Computed values

- Ga2CuCo8Ta9Ge7 (I-4m2): r²SCAN shear modulus μ 110 GPa, Young modulus 278 GPa
- RhPt3NaCs2Te6(0001) slab (R-3m): r2SCAN+rVV10 E_vac − E_VBM 2.8 eV
- Zn4KAs2P (P4/mmm): HSE assured conduction-band density of states effective mass at the HSE06 level 0.65 mₑ, HSE06 minimum same-k energy spacing from the lowest conduction band to the next near the conduction band minimum (up to 5 eV) 1.01 eV, HSE06 mean effective mass m* of the heavier charge carrier 0.72 mₑ
- TiZnLi2O4 (I-42m): r2SCAN+U net magnetic moment μ 0.0 μ_B/atom